crystal & symmetry & system & method & remark & result \\
\hline
F_i defect in amorphous In-Zn oxide, cation ratio In:Zn = 1:2 & - & at a site where it rests at charge -1 as a fluoride ion, with F bonded to Zn at 1.88 Å, Zn at 2.26 Å, Zn at 2.30 Å, Fermi level at the conduction band minimum, against ½F2 & DD-PBE0 & a learned potential made the glass; not checked against measurements; one site in one model & formation energy (charge -1) -2.86 eV \\
aluminum nitride & - & Pt on the Al site (Pt$_{Al}$), neutral, 3 unpaired electrons, 1e20 defects/cm³, averaged over directions & PBEsol (partly with r²SCAN force constants) + T-matrix and Boltzmann transport & the same calculation in r2SCAN missed its lab check; leaves out scattering by the defect's spin or reorientation & lattice thermal conductivity at 300 K (with only the defect's mass change) 111 W/(m K); lattice thermal conductivity at 300 K (with only the defect's force-constant change) 161 W/(m K) \\
amorphous InGaZnO$_4$ quenched at 3 K/ps & - & Zn atom (with a share of the trapped electrons; neighbours O at 1.95, 1.95 and 2.04 Å; nearest metal Zn at 2.51 Å; 1.44 Å from the defect) at an O vacancy (charge 0; the missing O was bonded to 1 In, 1 Ga and 2 Zn; nearest metals Zn at 1.4 Å, Zn at 1.7 Å, In at 2.3 Å, Ga at 2.7 Å and Ga at 3.1 Å) & r²SCAN & a learned potential made the glass; includes a lasting rearrangement of the glass & gain of s electrons in the atom's sphere (relative to the same atom without the defect) 0.08 \\
low-cristobalite SiO$_2$ (101) facet terminated by single silanols at 4.9/nm² & - & C atom (in a molecule with no bond to the surface; bonded to 2 H and 2 C; one of 2 alike) of intact adsorbed BuOH, coverage 0.61 per nm² & r²SCAN ΔSCF on r²SCAN+rVV10 geometries & its lab check passed, but had no case like this & core-level C 1s binding energy (from the vacuum level of the adsorbate-free surface, calibrated to one measured line) 290.26 eV \\
gas-phase dissociation GaMe(Me-amd)⁻ → Ga(Me-amd) + CH3⁻ & - & Me-amd: N,N'-dimethylacetamidinato & ωB97M-V//ωB97X-D3(BJ) & not checked against measurements & dissociation energy at 0 K 2.03 eV \\
silicon & Fd$\bar{3}$m, #227 & interstitial Ni at the extrinsic stacking fault on (111), charge 0, relative to its lowest site in the bulk & PBEsol on rescaled r²SCAN geometries (VASP) & not checked against measurements & site energy (1.7 Å from the fault's middle, beside 6 Si) -0.095 eV; site energy (3.1 Å from the fault's middle, beside 2 Si) -0.369 eV \\
F on O's site in amorphous In-Zn oxide (In:Zn = 2:1) & - & charge +1, as a fluoride ion, with F bonded to In at 2.09 Å, In at 2.18 Å, In at 2.41 Å & r²SCAN & a learned potential made the glass & highest harmonic wavenumber of the defect's atoms, with the host held 496 cm-1; Bader charge of that F -0.81 e \\
isolated neutral F–Kr atom pair & - & lowest electronic state found, the interaction energy over the bare nuclei's repulsion & scalar-relativistic r²SCAN & not checked against measurements & screening function (1.6 Å apart) 0.00108; screening function (1.8 Å apart) 0.000387; screening function (2 Å apart) 5.48e-05; screening function (2.2 Å apart) -8.02e-05; screening function (2.4 Å apart) -0.000117 \\